{"compound": "RuSi", "space_group": "Pm-3m", "system": "copper impurity atoms dissolved, rich limits from the elemental reference phases or the onset of spontaneous vacancy formation, neglecting secondary compound phases", "method": "r²SCAN", "remark": "this method missed its lab check; may not be converged with the cell's size; this route is in doubt", "activation energy for Si-vacancy-mediated diffusion at equilibrium under Ru-rich conditions, referenced to the most stable site [eV]": 2.57, "equilibrium activation energy for diffusion by the Si vacancy mechanism, relative to its most stable site (Si-rich limit) [eV]": 2.84}